Crystal & System & Functional & Remark & Initial-state O 1s core-level binding energy shift relative to the O average in the defect-free film [eV] & Initial-state chemical shift of the O 1s XPS binding energy from the same atom's defect-free value [eV] \\
\hline
amorphous phase of InGaZnO$_4$ (3 K/ps quench) & O atom (bonded to 1 In, 2 Ga and 1 Zn; to 1 In, 1 Ga and 1 Zn without the defect; 3.60 Å from the defect) at an O vacancy holding one H (charge -1; as H on metal; the missing O was bonded to 1 In, 1 Ga and 2 Zn; nearest metals Zn at 1.6 Å, Zn at 1.9 Å, Ga at 2.2 Å, In at 2.6 Å and Ga at 3.0 Å) & r²SCAN & not checked against measurements; a learned potential made the glass; metals trap two of the electrons, and in HSE06 such forms are almost never as stable as charge +1; without the cell's charged background, about 0.2 eV higher per unit of positive charge; with the core hole its sign may differ & 0.37 & 0.10 \\